DFT results

amorphous InGaZnO4 with a low mass density of 5.24 g cm⁻³, O atom (neighbours Ga at 1.84 Å (which has 4 O), Zn at 1.89 Å (4 O), In at 2.20 Å (5 O)), defect-free quenched configuration #4, spectral broadening 1 eV, measured ZnO peak used as the energy calibration standard / r²SCAN with half a core hole (remark: not checked against measurements; a learned potential made the glass) / O K-edge XANES peak height (absolute cross section, peak 1 of 3): 0.91 Mb / σ_abs at O K-edge peak 2 of 3: 1.15 Mb / peak absorption cross section σ_peak at the oxygen K edge (3rd peak out of 3): 0.75 Mb